Simulation summary

- 3C-silicon carbide, substitutional Al impurity at the C site, q = +1, spin state 2S = 2: r²SCAN + T-matrix (remark: not checked against measurements; the defect's scattering is probably a little low; a charged defect's resonance can depend on the cell's size; leaves out scattering by the defect's spin or reorientation; rough, as its electronic state depends on the k-points) lowest resonant phonon-scattering frequency (sharp or broad, from the scattering phase shifts) 4.9 THz
- cubic diamond (carbon), Au on a lattice site, q = -1, spin state 2S = 2: r²SCAN + T-matrix (remark: not checked against measurements; leaves out scattering by the defect's spin or reorientation; rough, as its spin state depends on the k-points) lowest resonant phonon-scattering frequency (sharp or broad, from the scattering phase shifts) 3.2 THz